Simulation summary

formula	case	theory	remark	harmonic wavenumber [cm-1]	harmonic wavenumber with D in place of H [cm-1]
α-cristobalite SiO<sub>2</sub>(101) with a single-silanol density of 4.9 nm⁻²	band of the bend of OH bonded to Hf and Si (one mode per cell) at the reacting site before the step O-HfCl3* + H2O → O-HfCl2(OH)* + HCl (earlier: HfCl4 binds at O-H and loses Cl as HCl), cell area 1.6 nm²	r2SCAN+rVV10	such values missed their lab check in r2SCAN+rVV10	1136	870